Task: estimate the GGA-PBEsol result for the band of the skeletal bend at C bonded to O and Ru (mixed with the skeletal bend at Ru bonded to six C and O; bend of OH bonded to Ru and Si; the 3rd highest in wavenumber of 3 such; one mode per cell) at the reacting site after the step Ru(chd)(CO)3 → Ru(chd)(CO)2* + CO (chd = 1,3-cyclohexadiene) on α-cristobalite SiO2(101) surface with 4.9 single silanol groups per nm² (simulation cell of 1.6 nm²) (remark: not checked against measurements; the product may have lower forms; less sure, as it couples to atoms that were held).
Answer: IIR per cell (E ⊥ surface) 0.0 km/mol